Relaxed structures from a DFT study of an ordered monolayer of the carboxylic acid C12H22O2 (R-COOH → RCOO* + ½ H2, R = undec-10-enyl) on bare RuAl(110)

They can include metastable forms, forms that only their symmetry keeps from distorting, and reference structures, such as a clean host or a free molecule. Many lattices were held, and may come from another functional. Learned potentials proposed many of the starting structures, and made any amorphous part.

A slab (12 Al, 24 C, 42 H, 4 O and 12 Ru atoms), relaxed in rev-vdW-DF2 with the first 12 atoms held:
94
Lattice="8.9303 0 0 0 4.2098 0 0 0 42" pbc="T T F"
Al 1.488 0 1
Al 4.465 0 1
Al 7.442 0 1
Ru 0 2.105 1
Ru 2.977 2.105 1
Ru 5.954 2.105 1
Ru 0 0 3.105
Ru 2.977 0 3.105
Ru 5.954 0 3.105
Al 1.488 2.105 3.105
Al 4.465 2.105 3.105
Al 7.442 2.105 3.105
Al 1.455 0.001 5.166
Ru 0.023 2.108 5.226
Ru 5.931 2.099 5.228
Al 4.501 4.207 5.167
Al 7.44 4.209 5.183
Ru 2.976 2.104 5.287
Ru 2.981 4.209 7.152
Ru 5.955 0.011 7.324
Al 7.447 2.105 7.256
Ru 0.006 4.201 7.316
Al 4.476 2.107 7.546
Al 1.48 2.108 7.554
O 0.077 0.136 9.436
O 1.574 1.828 9.435
O 4.485 2.294 9.437
O 5.982 3.985 9.44
C 0.877 0.922 10.028
C 5.301 3.089 10.031
C 1.09 0.753 11.512
C 5.536 2.892 11.509
H 2.002 0.128 11.604
H 6.436 2.247 11.574
H 4.091 1.311 11.746
H 8.588 3.369 11.754
H 1.354 1.733 11.943
H 5.824 3.859 11.952
H 7.976 0.748 12.207
H 3.497 2.897 12.229
C 8.869 0.097 12.265
C 4.385 2.238 12.267
H 5.643 1.284 13.742
C 4.752 1.943 13.721
C 0.293 4.036 13.726
H 1.182 3.374 13.764
H 3.311 0.356 14.018
H 7.771 2.462 14.037
H 0.605 0.768 14.216
H 5.064 2.877 14.225
C 3.629 1.289 14.522
H 2.741 1.951 14.519
C 8.094 3.398 14.531
H 7.211 4.067 14.518
H 4.909 0.312 15.964
C 4.024 0.979 15.965
H 0.438 2.434 15.986
C 8.484 3.102 15.978
H 7.032 1.532 16.301
H 2.576 3.611 16.28
H 4.352 1.909 16.466
H 8.812 4.037 16.471
C 2.908 0.33 16.782
H 2.026 1 16.789
C 7.366 2.463 16.797
H 6.485 3.135 16.799
C 3.314 0.015 18.221
H 8.644 1.476 18.237
C 7.77 2.157 18.239
H 4.192 3.549 18.214
H 1.854 2.66 18.546
H 6.302 0.601 18.572
H 3.655 0.942 18.721
H 8.114 3.086 18.732
C 2.195 3.589 19.041
H 1.318 0.055 19.052
C 6.646 1.532 19.061
H 5.772 2.212 19.062
H 7.906 0.531 20.506
C 7.046 1.23 20.513
H 3.471 2.583 20.467
C 2.605 3.276 20.487
H 1.081 1.72 20.869
H 5.509 3.899 20.897
H 7.396 2.154 21.007
H 2.952 4.197 20.988
C 5.922 0.625 21.298
C 1.498 2.65 21.279
C 5.387 1.145 22.407
C 0.991 3.138 22.415
H 5.765 2.077 22.839
H 4.556 0.66 22.925
H 0.177 2.634 22.943
H 1.372 4.064 22.858

A slab (12 Al, 24 C, 42 H, 4 O and 12 Ru atoms), relaxed in rev-vdW-DF2 with the first 12 atoms held:
94
Lattice="-5.9535 4.2098 0 -2.9768 -4.2098 0 0 0 42" pbc="T T F"
Ru -2.977 -2.105 1
Al -7.442 0 1
Al -4.465 0 1
Al -1.488 0 1
Ru -5.954 2.105 1
Ru -2.977 2.105 1
Al -4.465 -2.105 3.105
Al -1.488 -2.105 3.105
Ru -5.954 0 3.105
Ru -2.977 0 3.105
Ru 0 0 3.105
Al -4.465 2.105 3.105
Al -7.505 0.049 5.129
Ru -3.014 -2.083 5.226
Al -4.427 0.041 5.156
Al -1.458 0.008 5.21
Ru -5.927 2.107 5.219
Ru -5.942 -2.064 5.364
Ru -6.037 -0.147 7.117
Al -7.42 2.128 7.242
Ru -2.973 -0.029 7.291
Ru -8.842 0.016 7.359
Al -4.434 -2.166 7.64
Al -4.602 1.939 7.573
O -2.965 -0.203 9.408
O -4.596 -1.764 9.485
O -8.626 -0.059 9.506
O -4.842 2.039 9.452
C -3.824 -0.892 10.035
C -5.168 3.126 10.07
C -4.04 -0.637 11.504
H -4.91 0.05 11.542
C -4.91 3.122 11.557
H -2.492 0.846 11.688
H -7.173 0.946 11.69
H -3.958 2.583 11.696
H -4.369 -1.578 11.973
H -5.684 2.481 12.022
H -2.88 -3.47 12.252
H -2.036 -0.743 12.311
C -2.871 -0.018 12.262
C -7.836 0.267 12.259
H -4.12 1.127 13.606
H -6.327 -0.389 13.659
C -7.326 0.089 13.692
C -3.298 0.388 13.673
H -4.705 -2.379 14.033
H -6.585 2.098 14.018
H -7.981 -0.634 14.218
H -3.733 -0.49 14.189
C -2.183 0.961 14.543
C -7.236 1.363 14.529
H -2.28 -2.374 14.602
H -1.375 0.212 14.653
H -3.47 2.152 15.811
H -5.696 0.613 15.853
C -6.691 1.092 15.934
C -2.677 1.388 15.925
H -4.068 -1.414 16.339
H -5.899 3.063 16.344
H -7.343 0.351 16.436
H -3.16 0.524 16.422
C -4.553 -2.278 16.833
C -6.584 2.334 16.818
H -1.617 -1.377 16.874
H -3.761 -3.043 16.954
H -5.842 -1.073 18.086
C -5.064 -1.85 18.208
H -5.117 1.51 18.183
C -6.098 2.022 18.234
H -3.451 -0.478 18.634
H -8.188 -0.274 18.729
H -6.794 1.302 18.706
H -2.59 1.502 18.694
C -3.963 -1.326 19.127
H -0.982 -0.395 19.108
C -5.982 3.253 19.133
H -3.192 -2.105 19.274
H -5.266 -0.089 20.322
C -4.496 -0.867 20.491
H -4.716 2.314 20.641
C -5.653 2.898 20.59
H -2.791 0.458 20.943
H -5.014 -1.702 20.998
H -6.457 2.235 20.967
H -3.365 -3.571 21.375
C -3.422 -0.327 21.383
C -8.524 -0.113 21.484
C -7.564 0.099 22.388
H -6.751 -0.618 22.539
C -3.173 -0.728 22.632
H -7.555 0.993 23.015
H -3.774 -1.509 23.109
H -2.363 -0.296 23.225

A slab (12 Al, 24 C, 42 H, 4 O and 12 Ru atoms), relaxed in rev-vdW-DF2 with the first 12 atoms held:
94
Lattice="-5.9535 4.2098 0 -2.9768 -4.2098 0 0 0 42" pbc="T T F"
Ru -2.977 -2.105 1
Al -7.442 0 1
Al -4.465 0 1
Al -1.488 0 1
Ru -5.954 2.105 1
Ru -2.977 2.105 1
Al -4.465 -2.105 3.105
Al -1.488 -2.105 3.105
Ru -5.954 0 3.105
Ru -2.977 0 3.105
Ru 0 0 3.105
Al -4.465 2.105 3.105
Al -4.479 -0.024 5.145
Al -1.479 0.003 5.14
Ru -2.943 -2.113 5.223
Al -7.436 0.002 5.22
Ru -3.02 2.09 5.234
Ru -5.94 2.106 5.324
Al -4.456 -2.057 7.233
Ru -2.97 0.058 7.18
Ru -0.112 -0.051 7.294
Ru -5.892 0.093 7.305
Al -1.599 -2.188 7.537
Al -4.381 2.199 7.674
O -1.931 -1.707 9.342
O -0.339 -0.103 9.444
O -5.873 -0.006 9.417
O -3.982 2.224 9.555
C -1.244 -0.813 9.974
C -6.292 -1.009 10.069
C -1.636 -0.581 11.412
H -2.524 0.085 11.371
H -4.898 -1.68 11.477
C -5.86 -1.126 11.512
H -4.991 0.841 11.649
H -3.132 -3.278 11.79
H -1.994 -1.538 11.825
H -3.595 2.431 12.043
C -0.551 0.028 12.287
C -5.653 0.197 12.252
H -6.619 0.729 12.326
H -5.658 3.53 12.355
H -4.078 -0.497 13.569
H -1.885 1.093 13.621
C -5.081 -0.033 13.654
C -1.055 0.362 13.689
H -4.338 1.971 14.021
H -2.482 -2.41 14.123
H -5.709 -0.775 14.186
H -1.489 -0.545 14.152
C -4.986 1.225 14.518
C -2.941 -3.297 14.603
H -5.985 1.694 14.596
H -8.084 0.165 14.698
H -3.45 0.468 15.847
H -4.242 -2.149 15.896
C -4.447 0.944 15.923
C -3.444 -2.911 15.992
H -6.642 -1.292 16.344
H -1.857 -1.511 16.419
H -5.101 0.2 16.418
H -0.943 0.42 16.468
C -4.351 2.185 16.812
C -2.341 -2.381 16.905
H -5.34 2.681 16.86
H -7.504 1.061 17.012
H -3.623 -1.189 18.178
H -2.896 1.357 18.187
C -3.876 1.873 18.232
C -2.844 -1.968 18.287
H -1.228 -0.6 18.715
H -5.968 -0.422 18.723
H -4.577 1.156 18.701
H -3.345 -2.831 18.768
C -6.737 -1.105 19.13
H -7.691 -0.544 19.107
C -1.737 -1.453 19.204
H -6.918 1.976 19.337
H -3.037 -0.23 20.414
H -5.468 -2.048 20.632
C -6.404 -1.46 20.585
C -2.262 -1.005 20.574
H -0.558 0.321 21.019
H -4.23 2.087 20.965
H -2.773 -1.845 21.079
H -7.074 0.498 21.368
C -1.186 -0.464 21.463
C -6.291 -0.264 21.482
C -5.336 -0.067 22.395
H -4.536 -0.797 22.551
C -0.933 -0.862 22.712
H -5.321 0.825 23.025
H -1.532 -1.642 23.193
H -6.075 3.783 23.3

A slab (8 Al, 12 C, 21 H, 2 O and 8 Ru atoms), relaxed in rev-vdW-DF2 with the first 8 atoms held:
51
Lattice="-2.9768 4.2098 0 -2.9768 -4.2098 0 0 0 42" pbc="T T F"
Ru -2.977 -2.105 1
Al -4.465 0 1
Al -1.488 0 1
Ru -2.977 2.105 1
Al -1.488 -2.105 3.105
Ru -2.977 0 3.105
Ru 0 0 3.105
Al -1.488 2.105 3.105
Ru -2.977 -2.117 5.213
Al -4.452 -0.003 5.228
Al -1.505 -0.003 5.228
Ru -2.98 2.111 5.214
Al -4.463 -2.023 7.276
Al -4.466 2.037 7.29
Ru -2.907 0.002 7.413
Ru -0.067 0 7.363
O -2.599 0.114 9.509
O -0.327 0.071 9.453
C -1.445 0.214 10.054
H -2.393 -2.775 11.354
C -1.398 0.604 11.518
H -1.979 1.543 11.599
C -2.96 -3.41 12.059
H -5.403 -0.169 12.071
H -1.966 -0.144 12.102
H -3.899 2.203 13.234
C -2.932 -2.778 13.45
H -3.447 -1.796 13.415
C -4.487 1.626 13.976
H -3.986 0.64 14.051
H -3.511 -3.395 14.165
H -2.402 3.078 15.097
H -1.937 -0.888 15.25
C -1.445 -1.878 15.33
C -2.994 2.513 15.844
H -2.506 1.521 15.923
H -2.036 -2.447 16.073
H -3.876 -0.224 16.978
H -0.413 0.009 17.12
C -2.914 3.22 17.197
H -3.961 -1.824 17.718
C -4.456 -0.833 17.698
H -3.512 2.663 17.943
H -2.334 0.664 18.905
C -4.358 -0.204 19.097
H -4.878 0.775 19.086
C -2.935 -0.015 19.527
H -4.888 -0.842 19.828
C -2.352 -0.631 20.559
H -1.3 -0.468 20.805
H -2.911 -1.319 21.201

A slab (8 Al, 12 C, 21 H, 2 O and 8 Ru atoms), relaxed in rev-vdW-DF2 with the first 8 atoms held:
51
Lattice="5.9535 0 0 0 4.2098 0 0 0 42" pbc="T T F"
Al 1.488 0 1
Al 4.465 0 1
Ru 0 2.105 1
Ru 2.977 2.105 1
Ru 0 0 3.105
Ru 2.977 0 3.105
Al 1.488 2.105 3.105
Al 4.465 2.105 3.105
Ru 0.023 2.103 5.226
Ru 2.953 2.101 5.239
Al 1.501 4.205 5.197
Al 4.456 4.205 5.168
Ru 5.932 4.192 7.22
Al 4.456 2.105 7.303
Ru 2.982 4.198 7.33
Al 1.467 2.101 7.551
O 2.872 0.124 9.449
O 1.305 1.753 9.428
C 2.035 0.878 10.035
H 0.168 3.551 11.168
C 1.831 0.695 11.515
H 5.632 0.99 11.588
C 0.408 0.195 11.83
H 2.578 4.18 11.873
H 2.01 1.658 12.028
H 4.455 2.785 12.967
C 0.277 3.977 13.292
H 0.973 3.138 13.489
H 4.133 0.21 13.565
C 4.814 3.555 13.68
H 0.607 0.593 13.954
H 2.897 1.87 14.789
C 4.708 3.013 15.106
H 5.372 2.134 15.216
H 2.621 3.505 15.401
C 3.284 2.624 15.504
H 5.091 3.772 15.816
H 1.379 0.906 16.623
C 3.179 2.073 16.926
H 3.845 1.196 17.034
H 1.081 2.551 17.194
C 1.754 1.682 17.319
H 3.565 2.825 17.642
H 5.812 4.093 18.527
C 1.647 1.165 18.762
H 2.353 0.318 18.879
C 0.264 0.713 19.123
H 1.979 1.951 19.465
C 5.465 1.241 20.092
H 4.461 0.869 20.304
H 5.828 2.068 20.709

A slab (8 Al, 12 C, 21 H, 2 O and 8 Ru atoms), relaxed in rev-vdW-DF2 with the first 8 atoms held:
51
Lattice="-2.9768 4.2098 0 -2.9768 -4.2098 0 0 0 42" pbc="T T F"
Ru -2.977 -2.105 1
Al -4.465 0 1
Al -1.488 0 1
Ru -2.977 2.105 1
Al -1.488 -2.105 3.105
Ru -2.977 0 3.105
Ru 0 0 3.105
Al -1.488 2.105 3.105
Ru -3.004 -2.1 5.243
Al -4.457 0.016 5.186
Al -1.504 -0.008 5.19
Ru -2.948 2.113 5.232
Ru -2.986 4.13 7.238
Ru -2.951 0.001 7.334
Al -4.454 2.055 7.286
Al -4.422 -2.095 7.519
O -3.776 -2.889 9.182
O -2.56 -0.074 9.465
C -1.44 0.387 9.835
H -3.951 1.972 10.636
H -5.632 -0.069 10.9
C -0.766 -0.132 11.078
C -1.174 -1.548 11.479
H -2.264 -1.59 11.651
H -0.98 0.581 11.9
H -3.578 0.078 12.362
H -2.303 2.256 12.522
C -3.391 2.203 12.723
C -3.754 0.795 13.188
H -4.839 0.746 13.404
H -3.572 2.916 13.551
H -3.166 -1.772 14.117
H -1.889 0.405 14.215
C -2.975 0.361 14.428
C -3.336 -1.036 14.927
H -4.421 -1.08 15.147
H -3.145 1.093 15.241
H -2.739 -3.592 15.894
H -1.464 -1.417 15.942
C -2.548 -1.452 16.168
C -2.912 -2.84 16.688
H -1.017 1.326 16.916
H -2.705 -0.71 16.974
H -4.015 1.045 17.7
H -2.329 3.006 17.719
C -5.095 0.986 17.944
C -5.415 -0.388 18.448
H -2.299 -2.479 18.738
C -2.847 3.532 19.686
H -3.068 2.508 19.993
H -2.973 -4.104 20.439

A slab (20 Al, 24 C, 42 H, 4 O and 20 Ru atoms), relaxed in rev-vdW-DF2 with the first 20 atoms held:
110
Lattice="2.9768 8.4196 0 -5.9535 4.2098 0 0 0 42" pbc="T T F"
Ru -2.977 2.105 1
Ru 0 2.105 1
Al -4.465 4.21 1
Al -1.488 4.21 1
Al 1.488 4.21 1
Ru -2.977 6.315 1
Ru 0 6.315 1
Al -1.488 8.42 1
Al 1.488 8.42 1
Ru -2.977 10.524 1
Ru 0 0 3.105
Al -1.488 2.105 3.105
Ru -2.977 4.21 3.105
Ru 0 4.21 3.105
Al -4.465 6.315 3.105
Al -1.488 6.315 3.105
Al 1.488 6.315 3.105
Ru -2.977 8.42 3.105
Ru 0 8.42 3.105
Al -1.488 10.524 3.105
Ru -2.96 2.107 5.232
Ru -0.023 2.134 5.225
Al -4.45 4.221 5.194
Ru -2.972 6.324 5.207
Ru -0.002 6.303 5.215
Al -4.449 8.423 5.24
Al -1.495 8.419 5.204
Al 1.491 8.424 5.174
Ru -2.977 10.521 5.187
Al -1.513 4.226 5.262
Al -4.47 6.297 7.247
Al -1.506 6.295 7.33
Al 1.521 6.311 7.283
Ru 0.026 8.363 7.268
Al -1.507 10.474 7.255
Ru -2.983 12.597 7.252
Al -1.478 2.141 7.413
Ru -3.039 4.234 7.422
Ru 0.06 4.242 7.367
Ru -2.986 8.409 7.444
O -1.783 1.862 9.247
O -3.069 3.696 9.5
O 0.31 4.062 9.475
O -3.365 8.265 9.523
C -2.552 2.628 9.952
C -4.518 8.124 10.064
H -1.016 8.844 10.513
H -4.347 5.566 10.767
H 0.654 8.501 10.987
H -0.056 1.862 11.07
C -2.916 2.131 11.327
C -0.257 9.045 11.293
C -4.985 6.135 11.47
C -4.558 7.617 11.485
H -3.769 2.721 11.696
H -1.475 6.625 11.819
H -3.562 7.734 11.941
H -2.064 2.321 12.008
H 0.664 3.996 12.063
H -2.707 12.03 12.066
H 0.171 6.569 12.458
C -0.757 8.508 12.632
C -0.839 6.98 12.655
C -4.911 5.486 12.854
H -1.751 8.941 12.857
C -5.777 4.228 12.982
H 2.09 8.736 13.034
H -3.859 5.235 13.083
H -1.805 4.452 13.216
H -0.089 8.842 13.451
H -5.226 6.211 13.629
H -3.556 10.054 13.59
H -0.221 4.602 13.985
C -1.362 6.43 13.982
C -1.28 4.907 14.08
H -2.41 6.757 14.13
H -1.427 11.388 14.079
C -2.444 11.807 14.208
C -3.426 10.674 14.5
H -2.212 2.322 14.663
H 1.532 6.892 14.725
H -0.785 6.878 14.816
H -5.36 4.048 15.096
H -4.133 8.055 15.072
H -0.603 2.572 15.353
C -1.842 4.337 15.382
H -1.978 9.361 15.426
C -1.672 2.822 15.491
H -2.913 4.601 15.475
C -2.973 9.786 15.66
C -3.942 8.65 15.987
H -1.336 4.819 16.242
H 1.033 4.855 16.293
H -4.602 5.93 16.587
H -2.831 10.413 16.564
H -2.446 7.304 16.748
H 2.168 8.912 16.669
C -2.138 2.245 16.833
H -3.219 2.418 16.979
C 1.154 9.205 16.972
C -3.413 7.721 17.09
C -4.341 6.595 17.423
C 0.326 8.263 17.433
H 0.637 7.219 17.524
H -1.615 2.799 17.638
H -0.689 8.507 17.756
H -3.203 8.309 18.002
C -4.855 6.353 18.631
H 0.425 1.303 18.815
H -4.614 6.99 19.487

A slab (20 Al, 24 C, 42 H, 4 O and 20 Ru atoms), relaxed in rev-vdW-DF2 with the first 20 atoms held:
110
Lattice="2.9768 8.4196 0 -5.9535 4.2098 0 0 0 42" pbc="T T F"
Ru -2.977 2.105 1
Ru 0 2.105 1
Al -4.465 4.21 1
Al -1.488 4.21 1
Al 1.488 4.21 1
Ru -2.977 6.315 1
Ru 0 6.315 1
Al -1.488 8.42 1
Al 1.488 8.42 1
Ru -2.977 10.524 1
Ru 0 0 3.105
Al -1.488 2.105 3.105
Ru -2.977 4.21 3.105
Ru 0 4.21 3.105
Al -4.465 6.315 3.105
Al -1.488 6.315 3.105
Al 1.488 6.315 3.105
Ru -2.977 8.42 3.105
Ru 0 8.42 3.105
Al -1.488 10.524 3.105
Ru -2.983 2.116 5.209
Ru 0.008 2.096 5.208
Al -4.47 4.21 5.228
Al -1.467 4.208 5.245
Al 1.477 4.204 5.199
Ru -2.981 6.298 5.207
Ru 0.001 6.317 5.201
Al -1.48 8.425 5.198
Ru -2.975 10.538 5.208
Al 1.473 8.424 5.25
Al -1.484 2.11 7.243
Al -4.472 6.309 7.32
Al 1.486 6.284 7.268
Al -1.482 6.356 7.259
Ru -2.98 8.418 7.27
Al -1.489 10.536 7.319
Ru -2.932 4.209 7.372
Ru 2.932 8.423 7.391
Ru -0.017 4.217 7.468
Ru 0.015 8.424 7.456
O -2.69 4.145 9.457
O -0.443 4.494 9.527
O 0.408 8.345 9.527
O 2.682 8.444 9.483
C -1.613 4.498 10.05
C 1.56 8.325 10.083
H -2.666 6.909 10.811
H -3.832 5.619 11.133
C -1.775 5.033 11.454
C -2.902 6.081 11.51
C 1.632 8.065 11.572
H -0.078 10.328 11.557
H 1.916 6.997 11.665
H -0.812 5.45 11.785
H -0.498 7.869 11.829
H 2.486 8.638 11.971
H -2.023 4.19 12.125
C 0.351 8.349 12.346
H -4.141 8.445 12.279
C 0.057 9.836 12.54
H 0.732 2.899 12.679
H -4.528 3.708 12.919
C -3.121 6.638 12.914
H -2.07 9.667 12.876
H -2.043 1.897 13.021
C -4.291 7.619 13.003
H -2.2 7.136 13.269
H 0.431 7.876 13.342
C -1.18 10.051 13.41
H -3.299 5.801 13.616
H 0.336 5.721 13.836
C -1.422 11.5 13.822
H 2.424 7.037 14.247
H -0.099 1.093 14.287
H -3.495 3.466 14.337
H -0.651 4.331 14.286
H -1.086 9.435 14.328
C -4.474 8.184 14.413
C 0.265 4.89 14.563
H -3.561 8.73 14.714
C -2.629 11.652 14.748
H -4.564 7.347 15.13
C 0.091 0.464 15.179
H -1.158 7.162 15.48
H -4.941 5.081 15.64
H -2.472 11.023 15.646
H 0.962 8.719 15.704
H -1.389 2.743 15.804
H -2.046 5.68 15.839
C 0.101 5.459 15.973
H 0.984 6.074 16.226
C -1.172 6.284 16.153
C 1.913 9.044 16.169
C -1.198 2.072 16.661
H 0.094 4.628 16.703
H -3.306 3.869 16.793
H 2.078 8.376 17.037
H -0.216 2.374 17.08
H -3.588 6.839 17.592
C -1.381 6.759 17.599
C -2.248 2.278 17.708
C -3.216 3.196 17.651
C -2.696 7.449 17.797
H -0.556 7.432 17.895
C -2.852 8.721 18.174
H -1.329 5.873 18.262
H -3.841 9.168 18.292
H -1.989 9.36 18.376
H -3.947 3.319 18.454
H -2.185 1.621 18.587

A slab (20 Al, 24 C, 42 H, 4 O and 20 Ru atoms), relaxed in rev-vdW-DF2 with the first 20 atoms held:
110
Lattice="-8.9303 8.4196 0 -2.9768 -4.2098 0 0 0 42" pbc="T T F"
Ru -2.977 -2.105 1
Al -4.465 0 1
Al -1.488 0 1
Ru -8.93 2.105 1
Ru -5.954 2.105 1
Ru -2.977 2.105 1
Al -10.419 4.21 1
Al -7.442 4.21 1
Al -4.465 4.21 1
Ru -8.93 6.315 1
Al -4.465 -2.105 3.105
Al -1.488 -2.105 3.105
Ru -5.954 0 3.105
Ru -2.977 0 3.105
Ru 0 0 3.105
Al -7.442 2.105 3.105
Al -4.465 2.105 3.105
Ru -8.93 4.21 3.105
Ru -5.954 4.21 3.105
Al -7.442 6.315 3.105
Ru -2.98 -2.112 5.216
Al -7.438 0.005 5.216
Al -4.467 0.005 5.2
Al -1.479 -0.001 5.198
Ru -8.923 2.106 5.236
Ru -5.971 2.114 5.225
Ru -2.951 2.111 5.184
Al -10.437 4.203 5.238
Al -7.452 4.218 5.22
Ru -8.944 6.31 5.214
Al -4.4 2.092 7.21
Al -4.449 -2.085 7.346
Al -1.5 -2.061 7.299
Ru -5.944 -0.019 7.321
Ru -2.958 0.022 7.282
Ru -5.957 4.194 7.331
Al -7.467 6.261 7.277
Al -7.479 2.12 7.396
Ru -11.888 4.214 7.435
Ru -9.003 4.21 7.376
O -6.799 1.581 9.098
O -5.74 3.543 9.405
O -11.521 4.101 9.511
O -9.245 4.14 9.486
C -5.975 2.349 9.757
C -10.375 4.013 10.073
H -5.542 -0.315 10.253
H -4.107 1.786 10.484
C -5.153 1.722 10.851
H -7.622 5.741 10.868
C -5.494 0.274 11.189
H -8.931 1.974 11.247
C -10.355 3.594 11.521
H -3.469 -0.33 11.634
H -6.506 0.219 11.633
C -7 6.311 11.585
H -4.845 -2.425 11.666
H -5.185 2.374 11.739
H -11.355 3.756 11.951
C -4.46 -0.342 12.13
H -9.621 4.199 12.081
H -7.239 3.689 12.248
C -4.795 -1.77 12.558
H -5.655 4.212 12.833
H -4.355 0.29 13.034
H -2.829 2.423 13.012
C -7.184 5.72 12.981
H -2.791 -2.399 13.085
C -6.739 4.262 13.055
H -1.325 -0.223 13.266
H -8.249 5.8 13.272
C -3.792 -2.344 13.559
H -6.934 1.564 13.646
H -9.596 2.108 13.724
C -1.207 0.493 14.103
H -5.392 2.173 14.265
H -3.685 -1.641 14.408
C -7.011 3.593 14.401
C -6.483 2.16 14.464
H -2.202 0.567 14.583
H -8.1 3.599 14.601
H -11.118 4.048 14.64
H -9.675 6.267 14.912
H -6.458 -0.568 15.065
C -0.206 -0.059 15.117
H -6.55 4.188 15.213
H -4.984 0.201 15.671
C -9.551 7.017 15.716
C -6.729 1.46 15.8
H -3.05 -3.535 15.934
C -6.067 0.084 15.87
H -7.817 1.369 15.982
H -1.616 -1.303 16.19
H -7.561 6.385 16.262
H -6.336 2.092 16.62
H -9.067 4.35 16.662
C -8.548 6.498 16.757
H -4.313 -1.674 17.163
C -6.248 -0.615 17.225
C -5.381 -1.828 17.374
H -4.332 3.328 17.385
C -8.956 5.189 17.361
H -8.418 7.253 17.553
C -2.821 1.168 17.743
H -2.129 0.331 17.85
H -5.99 0.11 18.023
H -3.873 0.975 17.974
C -9.211 4.989 18.657
H -9.517 4.012 19.038
H -9.117 5.798 19.388
